DFT results

hexagonal Co5NiRh4 [P-6m2], +3% strain applied along the [11-20] axis by BEEF-vdW => DOS within ~0.2 eV of EF 1.287 states/eV per atom, spin polarization ratio near the Fermi energy -13.75 %, highest spin magnetic moment among all atomic sites 1.791 Bohr magnetons
Ti3PbO [Pm-3m] by r2SCAN+rVV10 => magnetic moment per atom 0.78 μB/atom